Computed values

With r²SCAN, we obtain for hexagonal CsErS$_{2}$ (space group P6$_{3}$/mmc) a clamped-ion permittivity ε$_{∞}$ computed with the r2SCAN functional of 4.68.